First-principles data

Calculations on the recoil ejection of Mo from the surface of clean Mo(110) + 14.3 H/nm² (one trajectory following a 8.582 eV push of Mo directly away from the surface along its normal, 10 Mo-Mo and 3 Mo-H bonds holding it, 1.08 Å beneath the uppermost atom, 0.84 nm² cell at 0 K) with r2SCAN molecular dynamics yield a restoring force on Mo at 134.97 fs of 0.95 eV/Å and a restoring force on Mo at 176.77 fs of 0.46 eV/Å.